First-principles data

Stillinger-Weber (force field) predicts that Hg3SSe2 (space group P3m1) (ε_[0001] = +1%, uniaxial) has a volume of 27.2 Å³ per atom.
r2SCAN gives orthorhombic lanthanum copper oxide a longest distance from O to its first shell of neighbours of 2.736 Å.
LDA predicts that Ge2NpRh2 (space group I4/mmm) (ε_[001] = +3%, uniaxial) has a density of states within about 0.2 eV of the Fermi level of 2.036 states/eV per atom, a spin polarisation near the Fermi level of 76.72 %, a largest spin moment on one atom of 3.553 μB, an energy relative to the unstrained cell of 8.070 meV/atom and a uniaxial stress, positive in tension of 5.292 GPa.
PET-MAD-S 1.6 (machine-learned potential) predicts that AgAs2Ca (space group P4/nmm) (remark: doubtful: it relaxed to a cell whose proportions differ from the given one's by over 8%; without LO-TO splitting) has a highest zone-center phonon frequency of 183 cm⁻¹.